DFT results

S substituting for Co at the Σ9 (221)[1-10] symmetric tilt grain boundary in fluorite CoSi2, 2.36 solute atoms per nm²
functional: r2SCAN
remark: the solute's site lies off the boundary plane; the solute changed the boundary's structure
min. S-Si interatomic distance, d_min: 2.28 Å
Bader charge on the sulfur solute: -1.49 e
change in grain boundary normal expansion with respect to the clean boundary: 0.18 Å

S substituting for Si at the (112)[1-10] symmetric tilt grain boundary in C11b MoSi2, 4.89 solute atoms per nm²
functional: r2SCAN
min. S-Si interatomic distance, d_min: 2.12 Å
min. S-Mo interatomic distance, d_min: 2.42 Å
Bader charge on the sulfur solute: -1.29 e
change in grain boundary normal expansion with respect to the clean boundary: -0.06 Å